Calculations on Ni₂Cu₇ (space group #71) with optPBE-vdW yield a density of states within about 0.2 eV of the Fermi level of 0.676 states/eV per atom. With RPA@r²SCAN, we obtain for MgAl₂SnO₆ (space group #164) an energy of formation of -2.71 eV/atom.